At the HISS level, tetragonal bismuth(III) oxychloride shows a calculated electronic band gap at the HISS level of 4.07 eV and a calculated HISS minimum direct gap minus fundamental gap of 0.62 eV. Experiment gives BiOCl (P4/nmm) a band gap of 3.4 eV.
According to r2SCAN+rVV10, ThCI3 (C2/m) has a magnetic moment of 0.00 μB/atom.